rock-salt CrN: calculated and measured properties

Young's modulus. Calculations give 504 GPa with HSE06, 468 GPa with r2SCAN, 506 GPa with PBE0, 472 GPa with MS2, 383 GPa with BEEF-vdW, 500 GPa with r2SCANh, 391 GPa with vdW-DF-cx, 387 GPa with PBEsol, 475 GPa with r2SCAN+rVV10, 370 GPa with RPBE, 369 GPa with rVV10, 381 GPa with PBE, 386 GPa with rev-vdW-DF2 and 351 GPa with vdW-DF2. Measurements give 400 GPa (B1-NaCl).

Cohesive energy. Calculations give 4.83 eV/atom with the RPA on formation and cohesion (on r2SCAN's orbitals), 5.2 eV/atom with r2SCAN+rVV10, 4.83 eV/atom with RPA, on the r2SCAN structure and 5 eV/atom with r2SCAN. Experiment gives 5.15 eV per atom (rock-salt) and 5.14 eV per atom (NaCl type).